{"formula": "Ba3Ge2S7", "sg": "No. 14", "case": "barium-site potassium (KBa)", "xc": "the study of a defect (r2SCAN+rVV10, against HSE06's band edges)", "dopant's formation energy in mid-gap [eV]": -0.44}
{"formula": "YLa3O6", "sg": "No. 148", "case": "lanthanum-site calcium (CaLa)", "xc": "the study of a defect (r2SCAN, against HSE06's band edges, with one trapped carrier's self-interaction removed)", "dopant's formation energy in mid-gap [eV]": 0.01}